DFT results

## indium gallium oxide (amorphous, 1 In per 5 Ga), 60 Ga atoms, quenched sample no. 6, free of defects
r2SCAN results
remark: such values missed their lab check; a learned potential made the glass
mean size of the quadrupole coupling C_Q of ⁷¹Ga (over all): 15.8 MHz
mean size of the quadrupole coupling C_Q of ⁷¹Ga (over the 41 bonded to 4 O): 16.2 MHz
mean size of the quadrupole coupling C_Q of ⁷¹Ga (over the 19 bonded to 5 O): 14.9 MHz